HSE06 ΔSCF on r2SCAN+rVV10 geometries predicts that a surface Hf atom (bonded to 4 O and 2 F, and to Cl of the adsorbate; 1.1 Å below the adsorbate-free surface's top heavy atom) beside reacted SiCl4 (split into Cl3Si (on Hf and O) and Cl (on Hf)) on F-terminated monoclinic HfO$_{2}$(001) (7.6 bridging F/nm²) (adsorbed at an areal density of 0.95/nm²) (remark: its lab check passed, but had no case like this; one of several forms of this termination; the surface is metastable, as it has a lower form; its calibration, in a metal, may not carry over; other products may be lower; less sure for a transition metal in a compound) has a Hf 4f7/2 core-level binding energy (CLBE, from the surface's pre-adsorption vacuum level, aligned to one measured peak) of 22.70 eV.